Computed values

At the r2SCAN ΔSCF level, a Ga atom (neighbours O at 1.84, 1.85 and 1.88 Å; H at 1.52 Å; nearest metal In at 2.94 Å; 1.52 Å from the defect) at an O vacancy with one H 3.7 Å away (charge -1; as H on metal; the missing O was bonded to 2 Ga and 1 Zn; the metals nearest to the vacant site are Zn at 1.4 Å, In at 1.9 Å, Zn at 2.3 Å, Ga at 3.0 Å and Zn at 3.3 Å) in amorphous mixed oxide of indium, gallium and zinc in the atomic proportions 1:1:2 (remark: not checked against measurements; a learned potential made the glass; metals trap two of the electrons, and in HSE06 such forms are almost never as stable as charge +1; without the cell's charged background, about 0.2 eV higher per unit of positive charge) shows a core-level Ga 2p binding-energy shift (relative to its element's mean in the defect-free film) of 0.11 eV.

At the LAK ΔSCF on r2SCAN geometries level, a Ga atom (neighbours O at 1.82, 1.84 and 1.89 Å; H at 1.58 Å; nearest metal Ga at 2.98 Å; 1.58 Å from the defect) at an O vacancy holding two H (charge +2; as one H on metal and a hydroxyl; the missing O was bonded to 2 In and 1 Ga; nearest metals Ga at 1.8 Å, In at 2.3 Å, In at 2.9 Å, In at 3.7 Å and Ga at 3.7 Å) in amorphous In-Ga mixed oxide with a molar In-to-Ga ratio of 1:1 (remark: not checked against measurements; a learned potential made the glass; without the cell's charged background, about 0.2 eV higher per unit of positive charge) shows a core-level Ga 2p binding-energy shift (relative to its element's mean in the defect-free film) of 0.13 eV.

According to LAK ΔSCF on r2SCAN geometries, a Ga atom (with a share of the trapped electrons; neighbours O at 1.85, 1.85 and 1.88 Å; nearest metal In at 2.64 Å; 2.77 Å from the defect) at interstitial H (charge -1; as a hydroxyl; nearest metals In at 2.5 Å, In at 2.7 Å, In at 2.7 Å, In at 2.7 Å and In at 2.8 Å) in amorphous In-Ga mixed oxide with a molar In-to-Ga ratio of 2:1 (remark: not checked against measurements; a learned potential made the glass; metals trap two of the electrons, and in HSE06 such forms are almost never as stable as charge +1; includes a lasting rearrangement of the glass; without the cell's charged background, about 0.2 eV higher per unit of positive charge) has a core-level Ga 2p binding-energy shift (relative to its element's mean in the defect-free film) of -0.28 eV.

At the LAK ΔSCF on r2SCAN geometries level, a Ga atom (with a share of the trapped electrons; neighbours O at 1.87, 1.89 and 1.94 Å; nearest metal Ga at 2.67 Å; 1.43 Å from the defect) at an O vacancy (charge 0; the missing O was bonded to 2 Ga and 1 Zn; nearest metals Ga at 1.4 Å, Ga at 1.7 Å, Zn at 2.1 Å, Ga at 3.5 Å and Ga at 3.8 Å) in amorphous Ga-Zn mixed oxide with a molar Ga-to-Zn ratio of 2:1 (remark: not checked against measurements; a learned potential made the glass) shows a core-level Ga 2p binding-energy shift (relative to its element's mean in the defect-free film) of -0.34 eV.

According to r2SCAN ΔSCF on HSE06 geometries, a Ga atom (bonded to 1 H at 1.83 Å and 4 N at 1.97 to 2.03 Å; bonded to the added H; 1.6 Å into the GaN from the interface at the N face (000-1) of GaN) at interstitial H (charge -1; 2.3 Å into the GaN from the interface at the N face (000-1) of GaN) in a stack of coherently strained Al₀.₂₅Ga₀.₇₅N on GaN(0001) (remark: atoms' shifts narrowly missed their lab check; one small model of the interface; the alloy is an ordered stand-in) has a core-level Ga 2p binding-energy shift (relative to the same atom without the defect) of -0.71 eV.

According to HSE06 ΔSCF on r2SCAN geometries, a Ga atom (with a share of the trapped electrons; neighbours O at 1.84, 1.89 and 1.94 Å; nearest metal In at 2.55 Å; 1.39 Å from the defect) at an O vacancy (charge 0; the missing O was bonded to 2 In and 1 Ga; nearest metals Ga at 1.4 Å, In at 2.1 Å, In at 2.5 Å, Ga at 2.9 Å and Ga at 3.3 Å) in amorphous In-Ga oxide (In:Ga = 1:2) (remark: not checked against measurements; a learned potential made the glass) has a core-level Ga 2p binding-energy shift (relative to its element's mean in the defect-free film) of -0.51 eV.

At the r2SCAN ΔSCF level, a Ga atom (with a share of the trapped electrons; neighbours O at 1.86, 1.91 and 1.98 Å; nearest metal Ga at 2.38 Å; 5.47 Å from the defect) at interstitial H (charge -1; as a hydroxyl; nearest metals Ga at 2.6 Å, Ga at 2.6 Å, Ga at 2.8 Å, Ga at 2.8 Å and In at 3.0 Å) in amorphous In-Ga oxide (In:Ga = 1:5) (remark: not checked against measurements; a learned potential made the glass; the structure isn't a minimum in HSE06; metals trap two of the electrons, and in HSE06 such forms are almost never as stable as charge +1; includes a lasting rearrangement of the glass; without the cell's charged background, about 0.2 eV higher per unit of positive charge) shows a core-level Ga 2p binding-energy shift (relative to its element's mean in the defect-free film) of -0.21 eV.

According to HSE06 ΔSCF on r2SCAN geometries, a Ga atom (with a share of the trapped electrons; neighbours O at 1.92, 1.95 and 2.04 Å; nearest metal In at 2.70 Å; 4.02 Å from the defect) at interstitial H (charge -1; as a hydroxyl; nearest metals Ga at 2.3 Å, In at 2.3 Å, In at 2.6 Å, In at 2.9 Å and Ga at 2.9 Å) in amorphous In-Ga-Zn oxide (In:Ga:Zn = 3:2:1) (remark: not checked against measurements; a learned potential made the glass; it may ionize in a larger cell; metals trap two of the electrons, and in HSE06 such forms are almost never as stable as charge +1; without the cell's charged background, about 0.2 eV higher per unit of positive charge) has a core-level Ga 2p binding-energy shift (relative to its element's mean in the defect-free film) of -0.85 eV.

According to HSE06 ΔSCF on r2SCAN geometries, a Ga atom (with a share of the trapped electrons; neighbours O at 1.86, 1.88 and 2.12 Å; nearest metal Ga at 2.37 Å; 1.75 Å from the defect) at an O vacancy with one H 3.0 Å away (charge -1; as H on metal; the missing O was bonded to 3 Ga; the metals nearest to the vacant site are Ga at 1.0 Å, Ga at 1.8 Å, Ga at 2.5 Å, Ga at 3.0 Å and Ga at 3.2 Å) in amorphous Ga2O3 (remark: not checked against measurements; a learned potential made the glass; metals trap two of the electrons; includes a lasting rearrangement of the glass; without the cell's charged background, about 0.2 eV higher per unit of positive charge) has a core-level Ga 2p binding-energy shift (relative to its element's mean in the defect-free film) of -0.37 eV.

According to r2SCAN ΔSCF, a Ga atom (neighbours O at 1.79, 1.84, 1.84 and 1.89 Å; nearest metal Ga at 3.00 Å; 3.64 Å from the defect) at an O vacancy (charge +2; the missing O was bonded to 1 Ga and 3 Zn; nearest metals Zn at 1.7 Å, Ga at 2.3 Å, Ga at 2.6 Å, Zn at 2.8 Å and Zn at 2.8 Å) in amorphous In-Ga-Zn oxide (In:Ga:Zn = 1:3:6) (remark: not checked against measurements; a learned potential made the glass; includes a lasting rearrangement of the glass; without the cell's charged background, about 0.2 eV higher per unit of positive charge) has a core-level Ga 2p binding-energy shift (relative to its element's mean in the defect-free film) of -0.18 eV.

According to PBEsol ΔSCF on HSE06 geometries, a Ga atom (bonded to 3 N at 1.92 to 1.94 Å and 1 O at 2.01 Å; bonded to the added O; 0.8 Å into the GaN from the interface at the Ga face (0001) of GaN) at a Ga dangling bond (backed by three N) with added OH (charge 0; 0.4 Å into the amorphous SiO2 from the interface at the Ga face (0001) of GaN) in a stack of SiO₂ on the polar planes of GaN (remark: atoms' shifts narrowly missed their lab check; one small model of the interface) has a core-level Ga 2p binding-energy shift (relative to the mean line inside the GaN without the defect) of 0.43 eV, an initial-state part of the Ga 2p shift (relative to the mean line inside the GaN without the defect) of 0.18 eV and a final-state (screening) part of the Ga 2p shift (relative to the mean line inside the GaN without the defect) of 0.25 eV.

At the r2SCAN ΔSCF level, a Ga atom (with a share of the trapped electrons; neighbours O at 1.91, 1.92 and 1.93 Å; nearest metal Ga at 2.47 Å; 2.02 Å from the defect) at an O vacancy (charge 0; the missing O was bonded to 2 Ga and 1 Zn; nearest metals Ga at 0.9 Å, Ga at 2.0 Å, Zn at 2.2 Å, Zn at 2.9 Å and Ga at 3.2 Å) in amorphous In-Ga-Zn oxide (In:Ga:Zn = 2:3:1) (remark: not checked against measurements; a learned potential made the glass; includes a lasting rearrangement of the glass) shows a core-level Ga 2p binding-energy shift (relative to its element's mean in the defect-free film) of -0.20 eV.

According to LAK ΔSCF on r2SCAN geometries, a Ga atom (with a share of the trapped electrons; neighbours O at 1.84 and 1.84 Å; H at 1.79 Å; nearest metal Ga at 2.31 Å; 1.44 Å from the defect) at an O vacancy holding one H (charge -1; as H on metal; the missing O was bonded to 2 Ga and 1 Zn; nearest metals Ga at 1.4 Å, Ga at 2.0 Å, Zn at 2.0 Å, Ga at 3.3 Å and Ga at 3.5 Å) in amorphous Ga-Zn mixed oxide with a molar Ga-to-Zn ratio of 1:1 (remark: not checked against measurements; a learned potential made the glass; metals trap two of the electrons; includes a lasting rearrangement of the glass; without the cell's charged background, about 0.2 eV higher per unit of positive charge) has a core-level Ga 2p binding-energy shift (relative to its element's mean in the defect-free film) of -0.57 eV.

At the LAK ΔSCF on r2SCAN geometries level, a Ga atom (with a share of the trapped electrons; neighbours O at 1.90, 1.91 and 1.96 Å; nearest metal Zn at 2.43 Å; 1.75 Å from the defect) at an O vacancy with one H 3.9 Å away (charge -1; as H on metal; the missing O was bonded to 2 Ga and 1 Zn; the metals nearest to the vacant site are Zn at 1.2 Å, Ga at 1.8 Å, Ga at 2.2 Å, Zn at 3.1 Å and Zn at 3.6 Å) in amorphous In-Ga-Zn oxide (In:Ga:Zn = 1:3:2) (remark: not checked against measurements; a learned potential made the glass; metals trap two of the electrons, and in HSE06 such forms are almost never as stable as charge +1; includes a lasting rearrangement of the glass; without the cell's charged background, about 0.2 eV higher per unit of positive charge) shows a core-level Ga 2p binding-energy shift (relative to its element's mean in the defect-free film) of -0.45 eV.

At the LAK ΔSCF on r2SCAN geometries level, a Ga atom (with a share of the trapped electrons; neighbours O at 1.82, 1.87 and 1.94 Å; nearest metal In at 2.59 Å; 2.11 Å from the defect) at an O vacancy holding one H (charge -1; as H on metal; the missing O was bonded to 2 In, 1 Ga and 1 Zn; nearest metals Zn at 2.0 Å, Ga at 2.1 Å, In at 2.3 Å, In at 2.5 Å and In at 3.2 Å) in amorphous mixed oxide of indium, gallium and zinc in the atomic proportions 3:1:1 (remark: not checked against measurements; a learned potential made the glass; it may ionize in a larger cell; metals trap two of the electrons, and in HSE06 such forms are almost never as stable as charge +1; without the cell's charged background, about 0.2 eV higher per unit of positive charge) shows a core-level Ga 2p binding-energy shift (relative to its element's mean in the defect-free film) of -0.98 eV.

According to r2SCAN ΔSCF, a Ga atom (with a share of the trapped electrons; neighbours O at 1.93, 2.03, 2.03 and 2.07 Å; nearest metal Ga at 2.60 Å; 1.21 Å from the defect) at an O vacancy with one H 3.7 Å away (charge -1; as H on metal; the missing O was bonded to 1 In, 1 Ga and 2 Zn; the metals nearest to the vacant site are Ga at 1.2 Å, Ga at 1.7 Å, Ga at 2.8 Å, Zn at 3.0 Å and In at 3.3 Å) in InGaZnO₄ quenched into the amorphous state at 3 K ps⁻¹ (remark: not checked against measurements; a learned potential made the glass; it may ionize in a larger cell; metals trap two of the electrons, and in HSE06 such forms are almost never as stable as charge +1; without the cell's charged background, about 0.2 eV higher per unit of positive charge) has a core-level Ga 2p binding-energy shift (relative to its element's mean in the defect-free film) of -0.46 eV.

According to LAK ΔSCF on r2SCAN geometries, a Ga atom (neighbours O at 1.82, 1.86 and 1.86 Å; H at 1.65 Å; nearest metal In at 3.14 Å; 1.65 Å from the defect) at an O vacancy holding one H (charge +1; as H on metal; the missing O was bonded to 2 In, 1 Ga and 1 Zn; nearest metals Ga at 1.9 Å, In at 2.3 Å, Zn at 2.5 Å, In at 2.7 Å and In at 3.9 Å) in amorphous mixed oxide of indium, gallium and zinc in the atomic proportions 4:1:1 (remark: not checked against measurements; a learned potential made the glass; without the cell's charged background, about 0.2 eV higher per unit of positive charge) has a core-level Ga 2p binding-energy shift (relative to its element's mean in the defect-free film) of 0.26 eV.

According to HSE06 ΔSCF, a Ga atom (bonded to 1 O at 1.91 Å and 3 N at 1.93 to 1.97 Å; 3.5 Å from the defect's centre; 0.9 Å into the Al0.25Ga0.75N from the interface at the Ga face (0001) of Al0.25Ga0.75N) at interstitial H (charge +1; 0.7 Å into the amorphous Al2O3 from the interface at the Ga face (0001) of Al0.25Ga0.75N) in a stack of Al₂O₃-covered Al₀.₂₅Ga₀.₇₅N(0001) (remark: atoms' shifts narrowly missed their lab check; one small model of the interface; the glass has partly ordered; a bond of the stack has broken) has a core-level Ga 2p binding-energy shift (relative to the same atom without the defect) of 0.40 eV.

At the r2SCAN ΔSCF level, the N_P–O_P pair in zinc-blende GaP (F-43m, #216) (charge +1, atom: Ga with 1 N at 1.96 Å and 2 P at 2.34 Å, 2.0 Å from the defect) (remark: such values missed their lab check, which had only other elements; one k-point can split like atoms by about 0.3 eV) shows a core-level Ga 2p binding-energy shift (relative to the perfect crystal) of 1.18 eV, an initial-state part of the Ga 2p shift (relative to the perfect crystal) of 1.06 eV and a final-state (screening) part of the Ga 2p shift (relative to the perfect crystal) of 0.12 eV.